Computed values

Crystal	Space group	Functional	Re ε$_{r}$ at 633 nm wavelength	Imaginary dielectric function ε$_{2}$(633 nm)
hexagonal Ti$_{4}$SnN$_{2}$Se	P$\bar{6}$m2, No. 187	DFT-r2SCAN	-0.92	18
orthorhombic titanium diarsenide	Pnma, No. 62	DFT-r2SCAN	17	28
Mg2Ru2Ga	P4/mbm	DFT-r2SCAN	-0.61	20
hexagonal Hf$_{6}$PdGe$_{2}$	P$\bar{6}$2m, No. 189	DFT-r2SCAN	-1.1	25